Computed values

When Sn3As2Se6 (P-3) is calculated with PET-OMat-S (machine-learned potential), the K0 is 31 GPa.
We ran PBEsol on BaPtAu₄ (Cmmm, No. 65) and found that its K0 is 118 GPa.
When LaRu2AsP (I4mm) is calculated with SevenNet-0 (machine-learned potential), the K0 is 106 GPa.
We ran HSE06 on ordered Co₂Hf₀.₅Zr₀.₅Ge₂ (Cmmm, No. 65) and found that its K0 is 185 GPa.
When Hg2SiSe2S2 (P1) is calculated with PBEsol, the K0 is 36 GPa.
We ran PBEsol on YZrFeAl₃ (R3m, No. 160) and found that its K0 is 102 GPa.
We ran r²SCAN on LaSc2In3 (P4/mmm) and found that its K0 is 63 GPa.
When ordered Cd₀.₅Hg₀.₂₅Zn₀.₂₅Te (Pmm2, No. 25) is calculated with PET-OMAD-S (machine-learned potential), the K0 is 42 GPa.